When SnPb3S3Se (space group Cm) is calculated with PET-OMat-S (machine-learned potential) (remark: doubtful: the cell and its end members may not have kept one structure), the mixing enthalpy with respect to C2/m Pb4S3Se and C2/m Sn4S3Se is 3.204 meV/atom.